Calculated properties

- gaseous CoCp(CO)(N2), name: carbonyl(cyclopentadienyl)(dinitrogen)cobalt: ωB97M-V//ωB97X-D3(BJ) (remark: not checked against measurements; spin-contaminated) vertical detachment energy of the anion (weakly bound fragments) 1.36 eV
- gas-phase conversion of SiHCl3 to SiBrCl3 via protonolysis by HBr with release of H2: ωB97X-D3(BJ) ΔSr(T = 298 K, P = 1 bar) -28.1 J/(mol K), ΔZPE of reaction -9.2 kJ/mol
- beta-silicon carbide, Cu atom occupying a Si lattice site, 3C polytype, charge +1, spin 1, about C3v symmetry, nucleus: C with 3 Si at 1.89 Å and 1 Cu at 2.03 Å, 2.03 Å from the atom with the most spin: r2SCAN on HSE06 geometries (remark: in a test radical the isotropic part was over 25% off the all-electron value) ¹³C Fermi contact term a 5.12 MHz, ¹³C anisotropic hyperfine parameter b (A∥ = a + 2b) -0.35 MHz
- baddeleyite-type hafnium oxide, pair made of a Nb atom occupying a Hf lattice site and the O self-interstitial, charge -2, spin 1/2, about C1 symmetry, nucleus: O with 2 Hf at 2.02 to 2.10 Å and 1 Nb at 2.05 Å, 2.05 Å from the atom with the most spin: HSE ¹⁷O Fermi contact term 2.90 MHz, uniaxial hyperfine constant b of the oxygen-17 nucleus (A∥ = a + 2b) -4.53 MHz, quadrupolar coupling constant χ of oxygen-17 -1.87 MHz, asymmetry parameter η 0.81, Voronoi spin population of the atom 0.038 electrons, spin-up minus spin-down p occupation in the atom's PAW sphere 0.010 electrons
- amorphous In-Ga-Zn-O (In:Ga:Zn = 3:2:1), Ga atom (bonded to 4 O; 3.56 Å from the defect) at an O vacancy holding two H (charge 0; as two H on metals; the missing O was bonded to 2 In and 2 Ga; nearest metals Ga at 1.6 Å, Ga at 1.9 Å, In at 2.9 Å, In at 3.4 Å and In at 3.5 Å): r²SCAN (remark: such values missed their lab check; a learned potential made the glass; includes a lasting rearrangement of the glass) C_Q (e²qQ/h) of ⁷¹Ga 14.1 MHz, electric field gradient asymmetry parameter 0.81
- bare 2×1-reconstructed diamond(100), dimers symmetric, following chlorine adsorption to 19.8 × 10¹⁴ cm⁻², 1.01 nm² cell: r2SCAN+rVV10 (remark: a rebuilt layer, which a real surface needn't reach; r2SCAN+rVV10's magnetism here may be an artefact) mean Bader charge before modification of surface C bonded to 1 Cl of the added atoms 0.01 e, mean atoms-in-molecules (AIM) Bader charge after the modification for surface C having 1 added Cl in its coordination shell 0.12 e, mean d(C–C) of intact back bonds, pre-modification, surface C receiving 1 added Cl 1.511 angstrom, avg. C-C back bond length, modified surface, intact bonds, surface C with 1 added Cl 1.528 angstrom
- one Ti atom adsorbed on a freestanding 1H-MoS2 monolayer bearing one upper-surface V_S, at 4% biaxial tension, where it lands from above, in a periodic sheet of 80 atoms: HSE06+rVV10 on r2SCAN+rVV10 geometries highest occupied level relative to vacuum on the atom side -5.90 eV, bottom empty electronic level, measured from the vacuum level on the side where the atom sits -4.66 eV
- amorphous SiO2 with 4.1 F per nm², C atom (in CF2; bonded to 2 F, and to O and Si of the surface) of reacted CF2 (inserted into a surface Si-O bond), coverage 0.69 per nm²: HSE06 ΔSCF on r2SCAN+rVV10 geometries (remark: not checked against measurements; one small patch, and a learned potential made the glass; the surface is metastable, as it has a lower form; other products may be lower) C 1s binding energy shift relative to C bonded to 2 F in gas-phase CF2 -1.66 eV
- low-density amorphous structure of InGaZnO4 at 5.53 grams per cubic centimetre, O atom (bonded to 1 In and 2 Ga; 2.85 Å from the defect) at an O vacancy (charge 0; the missing O was bonded to 2 In and 2 Ga; nearest metals Ga at 1.8 Å, In at 1.9 Å, Ga at 2.4 Å, In at 2.6 Å and Ga at 3.4 Å): r²SCAN (remark: not checked against measurements; a learned potential made the glass; with the core hole its sign may differ) initial-state ΔBE(O 1s) vs. the O mean in the defect-free film 0.34 eV, change in the atom's initial-state O 1s binding energy on introducing the defect 0.18 eV
- amorphous indium gallium oxide with an atomic In:Ga ratio of 1:5, O atom (neighbours Ga at 1.79 Å (which has 4 O), Ga at 1.93 Å (5 O), In at 2.17 Å (6 O)), defect-free, quenched sample 3, rearranged to a lower form, 1 eV broadening, energy scale calibrated to ZnO's measured peak: LAK with a full core hole on r2SCAN geometries (remark: such values missed their lab check; a learned potential made the glass) O K-edge onset energy (σ = 0.25 Mb) 532.36 eV, centre of gravity of the oxygen K-edge X-ray absorption spectrum over 528–548 eV 538.75 eV, energy position of peak 1 of 3 in the O K-edge X-ray absorption near-edge structure 534.1 eV, energy position of oxygen K-edge XANES peak 2 of 3 537.9 eV, energy of the 3rd of 3 absorption maxima at the oxygen K edge 541.3 eV
- CH3O adsorbed on I-precovered Mo(321) with 5.4 I atoms per nm², 1.11 nm² cell: r2SCAN+rVV10//rev-vdW-DF2 (remark: the same calculation in rev-vdW-DF2 missed its lab check on clean surfaces) reaction energy to form it from the gases CH4, H2O and H2 -0.11 eV, E_ads − E_ads(clean surface), positive if weaker 0.78 eV
- near-interface Hf-O bond (regular, non-defective) in the HfO2/Si(001) stack, 1.7 Å into the amorphous HfO2 from interface 1, the upper (001) face of Si against HfO2, total charge 0, reaction: Hf-O + NH3 → Hf-NH2 + H-O: HISS (remark: one path at one site in one model; the bonds that change differ from those named; not checked against measurements) relative energy of the initial state (zero: separated neutral site and NH3 gas molecule) 1.16 eV, transition-state energy relative to the isolated neutral site and gas-phase NH3 2.65 eV, FS energy referenced to the separated reactants, neutral site and gas-phase NH3 2.22 eV